First-principles data

We ran r²SCAN on the Sr2Ti6O13(4 0 1) surface (C2/m) and found that its surface energy σ is 0.93 J m⁻².
When the (021) surface of AgPbBr3 (Cmcm) is calculated with r²SCAN+rVV10, the surface energy σ is 0.31 J m⁻².
We ran RPBE on the CePd2In6Sn(0 0 1) surface (I4/mmm) and found that its surface energy σ is 0.59 J m⁻².
We ran r²SCAN+rVV10 on the Hf2Ge(1 1 0) surface (I4/mcm) and found that its surface energy σ is 2.80 J m⁻².
We ran r²SCAN on the Zr3Mn4Si4(0 1 1) surface (Immm) and found that its surface energy σ is 1.96 J m⁻².
We ran r²SCAN on the (130) surface of ZnPdP2O7 (Imma) (remark: perhaps lowered by a distortion) and found that its surface energy σ is 0.85 J m⁻².
We ran r²SCAN on the Sc3AlO(1 1 1) surface (Pm-3m) and found that its surface energy σ is 1.44 J m⁻².
When the GeI2Cl(2 0 -1) surface (C2/m) is calculated with r²SCAN+rVV10, the surface energy σ is 0.10 J m⁻².
We ran r²SCAN on the Nb3Mo(2 1 0) surface (P4/mmm) and found that its surface energy σ is 2.70 J m⁻².
We ran r²SCAN on the double perovskite Ca2ScTaO6(0 0 1) surface and found that its surface energy σ is 1.36 J m⁻².
We ran r²SCAN on the Mn2Ni(1 0 5) surface (I4/mmm) and found that its surface energy σ is 1.68 J m⁻².
When the L10 manganese aluminum(1 0 0) surface is calculated with r²SCAN, the surface energy σ is 1.91 J m⁻².